Computed values

When the band of the bend of OH bonded to Si (one mode per cell) at the reacting site after the step O-H* + HfCp(NMe2)3 → O-Hf(NMe2)3* + CpH on OH-terminated α-cristobalite SiO₂(101) with 4.9 single Si-OH groups per nm² (supercell cross-section 1.6 nm²) is calculated with rev-vdW-DF2 (remark: such values missed their lab check in r2SCAN+rVV10; the product may have lower forms), the harmonic wavenumber is 1229 cm-1.